Computed values

At the Boltzmann equation in r2SCAN, with Ca's mass set to 87.6 level, CaTeO4 (space group Pbcn, No. 60) (temperature: 300, mass of: Ca, mass: 87.6) shows a coherence fraction κC/(κP + κC) at 300 K from r2SCAN BTE calculations with one element's mass modified of 4.83 %, a Γ_4ph/Γ_total of heat-carrying phonons at 300 K (r2SCAN, BTE, mass of one element changed) of 3.9 %, a mean free path Λ50 at which the normalized cumulative κ_lat reaches 0.5 (r²SCAN BTE, one element's mass modified, T = 300 K) of 43.4 nm, a κL along a at 300 K (BTE, r2SCAN, one element's mass modified) of 4.61 W/m·K, a b-axis lattice thermal conductivity at 300 K (BTE, r2SCAN) with the atomic mass of one element changed of 3.43 W/m·K and a phonon thermal conductivity in the c direction at 300 K from the BTE with r2SCAN force constants and one element assigned a different mass of 6.96 W/m·K.

At the DFT-r2SCAN level, the (10-11) face of Th2PbC (space group R-3m, No. 166) shows a surface energy γ of 1.1 J m⁻².

At the r2SCAN+U level, delafossite CuInO2 shows a calculated density of 6.37 g/cm³ and a ΔE vs. competing phases of 10 meV/atom.

According to DFT-HSE06, Tl2Ba3O6 (space group I4/mmm, No. 139) has a calculated energy band gap of 0.1 eV.

At the r2SCAN+rVV10 level, Ba2OTe (space group P4/nmm) shows an E_f of -2.5 eV per atom.

According to BSE on r2SCAN, AsF5 (space group P63/mmc, No. 194) has a linear dichroism at the F 1s absorption edge of 3.84 Mb and an energy of the first F K-edge peak below the conduction band minimum (BSE) of 5.2 eV.

According to AMSET without the carriers' screening of phonons (r2SCAN's bands fitted to HSE06's, with spin-orbit coupling), Zn2TeS (space group I-42d, No. 122) (temperature: 600, bands: hse06, carriers: holes, doping: 19) has a μp at 600 K from AMSET of 13 cm²/(V s), a second-best-axis μp at 600 K computed with AMSET of 11 cm²/(V s), a POP share of the total hole scattering rate at 600 K (pure crystal) of 96 %, a Fröhlich scattering rate for holes in the pristine material at 600 K of 147.0 per ps, a μh (p = 10¹⁹ cm⁻³, 600 K, AMSET) of 11 cm²/(V s) and an AMSET electrical conductivity at 600 K for a hole concentration of 10¹⁹ cm⁻³ of 18 S/cm.

According to r2SCAN+rVV10, the (0001) face of Ge2As2Te5 (space group P-3m1, No. 164) has a surface energy γ of 0.2 J m⁻².

According to r2SCAN+U, AuAsO4 (space group C2/c, No. 15) has a net magnetic moment μ of 0.0 μB per atom.

According to DFT-r2SCAN, Y2CSe (space group R-3m, No. 166) has a shear modulus of 73 GPa and a Young's modulus of 178 GPa.

At the DFT-r2SCAN level, As3O3S (space group R-3) shows a net magnetic moment μ of 0.0 μB per atom.

According to r2SCAN+rVV10, KLiZnS2 (space group I-4m2, No. 119) has a calculated minimum direct energy gap of 3.14 eV.